| Formula | Space group | System | lab value | Theory | Remark | Result |
|---|---|---|---|---|---|---|
| Ag₂HgSnSe₂S₂ | C2 | - | - | r2SCAN | - | calculated density 5.974 g/cm^3; average nearest-neighbour interatomic distance 2.508 angstrom; lattice parameter a 13.48 angstrom; unit-cell edge length b 5.867 angstrom; length of lattice vector c 5.901 angstrom; lattice angle β of the conventional cell 115.6 ° |
| Mo₂TaW₂N₅ (molybdenum tantalum tungsten nitride) | P3m1 | - | - | r2SCAN | - | calculated density 13.10 g/cm^3; average nearest-neighbour interatomic distance 2.172 angstrom; lattice parameter a 2.877 angstrom; length of lattice vector c 14.33 angstrom; ⟨d⟩ from the Mo site to its 6 NNs 2.206 angstrom |
| PbCrF₆ (lead chromium fluoride) | R-3 | - | - | PBEsol | doubtful | calculated density 5.050 g/cm^3; lattice parameter a 5.370 angstrom; length of lattice vector c 14.74 angstrom |
| BaO₂ (barium oxide) | Immm | - | BaO2 (tetragonal, I4/mmm): density = 5.43 g/cm³ | r2SCAN | - | calculated density 5.121 g/cm^3; average nearest-neighbour interatomic distance 1.905 angstrom; lattice parameter a 4.498 angstrom; unit-cell edge length b 4.648 angstrom; length of lattice vector c 5.252 angstrom; mean interatomic distance between barium and its 8 nearest neighbouring atoms 2.739 angstrom |
| Y3LiCu2 | P4/mmm | - | - | r2SCAN | - | calculated density 4.944 g/cm^3; average nearest-neighbour interatomic distance 3.016 angstrom; lattice parameter a 3.516 angstrom; length of lattice vector c 10.89 angstrom; ⟨d⟩ from the Li site to its 8 NNs 3.240 angstrom |
| Au-Cu-In compound AuCu₄In | F-43m | - | - | r2SCAN | - | calculated density 11.17 g/cm^3; average nearest-neighbour interatomic distance 2.600 angstrom; lattice parameter a 6.957 angstrom; ⟨d⟩ from the Au site to its 16 NNs 2.916 angstrom |
| CaLaPtCu | P3m1 | - | - | r2SCAN | - | calculated density 7.215 g/cm^3; average nearest-neighbour interatomic distance 2.758 angstrom; lattice parameter a 4.757 angstrom; length of lattice vector c 5.140 angstrom; ⟨d⟩ from the Pt site to its 2 NNs 2.570 angstrom |
| Y-Pt-Al compound YPt₂Al | R-3m | - | - | r2SCAN | - | calculated density 11.02 g/cm^3; average nearest-neighbour interatomic distance 2.686 angstrom; lattice parameter a 4.328 angstrom; length of lattice vector c 14.10 angstrom; ⟨d⟩ from the Pt site to its 10 NNs 2.826 angstrom |
| NaBaAgVSe₄ | I-4 | - | - | r2SCAN | - | calculated density 4.795 g/cm^3; average nearest-neighbour interatomic distance 2.591 angstrom; lattice parameter a 7.309 angstrom; length of lattice vector c 8.234 angstrom; ⟨d⟩ from the V site to its 4 NNs 2.354 angstrom |
| Mg-Ti-Au-Zn compound MgTiAuZn | F-43m | - | - | r2SCAN | - | calculated density 8.429 g/cm^3; average nearest-neighbour interatomic distance 2.776 angstrom; lattice parameter a 6.412 angstrom; ⟨d⟩ from the Ti site to its 8 NNs 2.776 angstrom |
| PtAs₂ (platinum arsenide) | C2/c | - | PtAs2 (sperrylite, Pa-3): density = 10.5 g/cm³ (mineral specific gravity) | r2SCAN | - | calculated density 9.504 g/cm^3; average nearest-neighbour interatomic distance 2.428 angstrom; lattice parameter a 7.324 angstrom; unit-cell edge length b 6.158 angstrom; length of lattice vector c 6.171 angstrom; lattice angle β of the conventional cell 120.0 ° |
| Nb-Co-Al compound NbCo₄Al | F-43m | -1.5% uniaxial deformation along [001] | - | r2SCAN | - | calculated density 8.327 g/cm^3; average nearest-neighbour interatomic distance 2.426 angstrom; shortest Co nearest-neighbour distance 2.290 angstrom; d_max from Co to its first coordination shell 2.357 angstrom; mean lateral strain ε_lat 0.530 % |